Simulation summary

According to DFT-PBEsol, PtNiSi (F-43m) has a density of electronic states g(E) within roughly 0.2 eV on either side of the Fermi level of 0.512 states/eV per atom, an average Fermi velocity of 5.676 10⁵ m/s, a polycrystalline shear modulus in the Voigt-Reuss-Hill approximation of 46.34 GPa, a Hill Young's modulus EH of 129.5 GPa, a C11 of 249.8 GPa and a C12 of 189.2 GPa.
According to rev-vdW-DF2, a sheet of SnGeS2Se2 (Pm) (3 layers) (remark: doubtful) has a WF of 5.7 eV.
At the WC level, NiIr3 (Pm-3m) shows a magnetic moment of 0.3 Bohr magnetons per atom.
At the PBE0 level, In_Pb (site 2 of 2) in Pb4CdSnTe6 (P-3m1) (on 1 of 12 sublattice sites) (remark: doubtful) shows a total spin moment per cell of 0.500 μB and a maximum local spin moment of 0.090 μB.
According to WC, F_i^{×} in GeSi5 (P3m1) (24-atom simulation cell, Ge-rich chemical potentials) (remark: doubtful: it includes the strain energy of another functional's geometry) has a formation enthalpy of -1.4 eV.
At the DFT-PBEsol level, CoMnCTe (Pmn21) shows a density of electronic states g(E) within roughly 0.2 eV on either side of the Fermi level of 0.555 states/eV per atom, a spin polarization near the Fermi level of -11.75 % and a maximum local spin moment of 1.987 μB.
According to DFT-r2SCAN, a neutral Se-on-S antisite (next to 2 Hf and 1 Sn) in a sheet of Hf3SnSe2S6 (36-atom cell) has an electron affinity of 6.2 eV.
At the DFT (LDA) level, the InGa2Al2Sb5 (11-20) surface (R3m) (4.4 Å thick layer) shows an electron affinity of 3.9 eV.
According to RPBE, the SrCo2As2 (101) surface (I4/mmm) (3.8 Å thick layer) (remark: doubtful: it includes the strain energy of another functional's geometry) has a surface energy of 0.7 J/m2.
At the DFT (LDA) level, the (0001) surface of C40 VSi2 (P6422) (6.4 Å film) shows a density of electronic states g(E) within roughly 0.2 eV on either side of the Fermi level of 1.084 states/eV per atom, a spin polarization near the Fermi level of -3.61 % and a maximum local spin moment of 0.360 μB.
According to DFT-HSE06, a (10-10) slab of MgTe (roughly 7 Å in thickness, outermost Te sites occupied by S) has a calculated smallest valence-to-conduction band gap at the same k-point of 2.203 eV.
According to DFT-PBEsol, the MnFe2 (10-10) surface (P-3m1) (6.8 Å thick layer) has a WF of 4.2 eV.